Computed values

## LiLa2TaO6 (R-3, no. 148)
DFT (r2SCAN) results
theoretical density: 7.36 g/cm3
decomposition energy (negative if stable): 22 meV atom⁻¹
energy of cohesion: 6.82 eV/atom